{"compound": "Ti₂Al₄Mg₂SO₁₁", "space_group": "P1, no. 1", "system": "distant dopant pair", "method": "GGA-PBEsol", "interaction energy of the pair (negative for attraction) [eV]": -0.182}
{"compound": "Pt2Cu2Al", "space_group": "R-3m", "method": "r²SCAN", "density of states within about 0.4 eV of the Fermi level [states/eV per atom]": 0.533}
{"compound": "YRhPdZn", "space_group": "F-43m", "system": "(110) surface, 9.1 Å film", "method": "optB86b-vdW", "remark": "doubtful", "density of states within about 0.2 eV of the Fermi level [states/eV per atom]": 0.485}
{"compound": "gamma-Ta₂Ba₄O₉", "space_group": "P6₃/m, no. 176", "system": "Pb replacing Ta (Pb_Ta), 1 in every 4 substituted", "method": "r2SCAN+rVV10", "net spin moment of the cell [μB]": 0.994, "largest spin moment on one atom [μB]": 0.241}